[DFT-PBEsol] Pd3Cu2Sb (Cmmm): shear sound speed (polycrystalline) = 2.225 km/s, θD from elastic constants = 305.6 K
[DFT-PBEsol] Zn2GaMg (C2/m): shear sound speed (polycrystalline) = 1.680 km/s, θD from elastic constants = 222.2 K
[DFT-PBEsol] SnPbSb2O4ICl (Amm2), superlattice, 1/1 stacking (remark: doubtful: it relaxed to a cell whose proportions differ from the given one's by over 8%): shear sound speed (polycrystalline) = 1.856 km/s, θD from elastic constants = 226.6 K
[DFT-PBEsol] BaPt2Ag2Au (Cccm): shear sound speed (polycrystalline) = 1.851 km/s, θD from elastic constants = 226.4 K